With RPBE on rescaled r²SCAN geometries, we obtain for a free-standing 1.05 nm diameter [10-10] nanowire of Re [P6_3/mmc] (28 atoms per period) (remark: this method missed its lab check on elements' work functions) a Φ of 4.31 eV.